Computed values

According to transition-state theory on ωB97M-V//PBE0-D3(BJ), the gas-phase reaction AlMe2(OiPr) + HF → AlMe2F + iPrOH (remark: not checked against measurements; the reactants first form a complex; the barrier from the reactants' complex may be much higher) has a log10 of the rate per molecule in s⁻¹ under 100 Pa of the co-reactant (200 °C) of 6.9, a log10 of the rate per molecule in s⁻¹ under 100 Pa of the co-reactant (300 °C) of 6.2 and a log10 of the rate per molecule in s⁻¹ under 100 Pa of the co-reactant (400 °C) of 5.7. At the transition-state theory on ωB97M(2)//PBE0-D3(BJ) level, the gas-phase reaction Ru(dmpd)2 + H2 → Ru(dmpd)H + Hdmpd (dmpd: 2,4-dimethylpentadienyl) (remark: not checked against measurements; the saddle lies below the separated products; far from the other functionals; oxidative addition wasn't searched) shows a log10 of the rate per molecule in s⁻¹ under 100 Pa of the co-reactant (200 °C) of -16.3, a log10 of the rate per molecule in s⁻¹ under 100 Pa of the co-reactant (300 °C) of -11.4 and a log10 of the rate per molecule in s⁻¹ under 100 Pa of the co-reactant (400 °C) of -7.9. At the transition-state theory on PBE0-D3(BJ) level, the gas-phase reaction Si(OMe)4 + NH3 → Si(NH2)(OMe)3 + MeOH (remark: not checked against measurements; the barrier from the reactants' complex may be much higher) shows a log10 of the rate per molecule in s⁻¹ under 100 Pa of the co-reactant (200 °C) of -10.2, a log10 of the rate per molecule in s⁻¹ under 100 Pa of the co-reactant (300 °C) of -8.0 and a log10 of the rate per molecule in s⁻¹ under 100 Pa of the co-reactant (400 °C) of -6.4. At the transition-state theory on ωB97M-V//PBE0-D3(BJ) level, the gas-phase reaction P(OMe)3 + H2O → P(OH)(OMe)2 + MeOH (remark: not checked against measurements; the barrier from the reactants' complex may be much higher) shows a log10 of the rate per molecule in s⁻¹ under 100 Pa of the co-reactant (200 °C) of -15.3, a log10 of the rate per molecule in s⁻¹ under 100 Pa of the co-reactant (300 °C) of -12.3 and a log10 of the rate per molecule in s⁻¹ under 100 Pa of the co-reactant (400 °C) of -10.1.